amorphous SiO2 with 4.1 OH per nm², bis(acetylacetonato)dicarbonylruthenium adsorbed on a full inhibitor layer of bis(dimethylamino)dimethylsilane (bound by SiMe2(NMe2)2 + H* → SiC4H12N* + C2H7N; 2.1 per nm²), 1.45 nm² cell | HSE06-D3(BJ)//r²SCAN+rVV10 (remark: not checked against measurements; one patch of a glass that a learned potential made; the slab has a lower form) | molecular adsorption energy (negative if bound): -0.84 eV